Computed values

At the HSE06 level, an interstitial Zn atom in zinc-blende GaSb shows a distance between Zn and its nearest neighbor Ga in the +1 charge state of 2.73 Å and a distance between Zn and its nearest neighbor Ga in the 0 charge state of 2.70 Å.